Computed values

* LaAgSb (P63/mmc), Bi substituting for Sb, 1 in 12: HSE (remark: doubtful: it includes the strain energy of another functional's geometry) substitutional energy 0.48 eV
* MgPt2Sn3Sr2 (#8), Bi-on-Sn substitution (site 3 of 3), site fraction 1/12: SevenNet-0 (machine-learned potential) substitutional energy 0.29 eV
* In7PAs6 (P1), Si substituting for As (site 2 of 6), 1 in 12: MACE-MPA-0+D3(BJ) (machine-learned potential) substitutional energy 1.16 eV
* MoPt3Ru3Ta (#187), Co-on-Pt substitution, site fraction 1/9: PET-OMat-S (machine-learned potential) substitutional energy 0.53 eV
* CuLaNi4 (#216), Cd-on-Cu substitution, site fraction 1/4: r²SCAN substitutional energy -0.68 eV
* BO3Sb, P-on-Sb substitution in a sheet, site fraction 1/6: BEEF-vdW (remark: doubtful: it includes the strain energy of another functional's geometry) substitutional energy -0.21 eV
* MgY2Rh4P3 (C222), Sb substituting for P (8-fold site), 1 in 9: vdW-DF2 (remark: doubtful: it includes the strain energy of another functional's geometry) substitutional energy 0.69 eV
* Mg3Pb5S8 (#38), Be-on-Mg substitution (site 1 of 2), site fraction 1/6: r²SCAN substitutional energy 1.78 eV
* Zn2Mo3O8 (P63mc), Au substituting for Mo, 1 in 6: r²SCAN (remark: doubtful: the cells may differ in a second way, such as a distortion that only some of them made, so their differences needn't come from the stated change) substitutional energy 6.68 eV
* Pt2Te (#12), Pb-on-Pt substitution (8-fold site), site fraction 1/24: r²SCAN+rVV10+SOC (remark: doubtful: it includes the strain energy of another functional's geometry) substitutional energy 0.75 eV
* AgCuSr (#119), Mn-on-Cu substitution, site fraction 1/10: r²SCAN substitutional energy 0.74 eV
* C6Cr3NbTa2 (#156), P-on-C substitution (site 5 of 6), site fraction 1/24: r²SCAN (remark: doubtful) substitutional energy 1.14 eV
* ordered Mg0.125Cd0.875Se0.375Te0.625 (#8), Sb-on-Se substitution (site 1 of 2), site fraction 1/6: r²SCAN+D3(BJ) substitutional energy 2.37 eV
* Cu3Au-type Ir3Nb, Fe-on-Nb substitution, site fraction 1/8: SevenNet-l3i5 (machine-learned potential) substitutional energy 2.11 eV
* Li3NbO4 (I-43m), Sr substituting for Nb, 1 in 4: HSE substitutional energy 9.80 eV
* Pd2Sn3Y3 (#157), Pt-on-Pd substitution, site fraction 1/6: GGA-PBEsol substitutional energy -0.49 eV
* cubic double perovskite strontium aluminum niobate, Na-on-Nb substitution, site fraction 1/4: GGA-PBEsol (remark: doubtful) substitutional energy 12.96 eV
* Mn3Ni8Sc (#156), Zn-on-Ni substitution (site 1 of 4), site fraction 1/24: optPBE-vdW (remark: doubtful: it includes the strain energy of another functional's geometry) substitutional energy -0.07 eV
* C5Si4W (#160), Ga-on-Si substitution (site 4 of 4), site fraction 1/16: optPBE-vdW (remark: doubtful: it includes the strain energy of another functional's geometry) substitutional energy 1.69 eV
* Ni2Ag2Cu2Al9 (P3m1), Fe substituting for Cu (site 2 of 2), 1 in 6: MACE-MPA-0 (machine-learned potential) substitutional energy -0.34 eV
* ClSe2 (#12), P-on-Se substitution (3-fold site), site fraction 1/24: LDA (remark: doubtful: it includes the strain energy of another functional's geometry) substitutional energy -0.09 eV
* Al2As6Ga3In (#1), Ge-on-As substitution (site 6 of 6), site fraction 1/12: r²SCAN substitutional energy 1.88 eV
* iron distannide (#69), Ca-on-Sn substitution (site 1 of 2), site fraction 1/24: r²SCAN+rVV10 (remark: doubtful: it includes the strain energy of another functional's geometry) substitutional energy -0.55 eV
* GeO5SrZr (#15), Sn-on-Zr substitution, site fraction 1/4: HSE substitutional energy 5.66 eV